First-principles data

[r2SCAN meta-GGA] cubic Si (No. 227), Pb on Si's site at the Frank partial of interstitial type, Burgers vector 1/3⟨111⟩, line along ⟨110⟩, fault plane (111), core structure: 5/7 ring, with every atom fourfold, one defect per 15.4 Å of line (remark: this method missed its lab check): segregation energy to the dislocation for charge state 0, sign chosen so that positive means attraction = 0.87 eV